First-principles data

Calculations on InAl3N4 [P3m1] (-1% biaxial strain in the (0001) plane) with HSE06@PBE yield a theoretical E$_{g}$ of 2.51 eV.